First-principles data

- CuSn₂Sb₃ (I-4m2): r²SCAN+rVV10 formation energy 0.1 eV per atom
- Sr2PdBe (R3m): r²SCAN+rVV10 formation energy -0.3 eV per atom
- yavapaiite-type BaGe(PO₄)₂ (C2/m): r2SCAN meta-GGA formation energy -2.6 eV per atom
- RbSn3Te4 (Cmmm): r²SCAN+rVV10 formation energy -0.4 eV per atom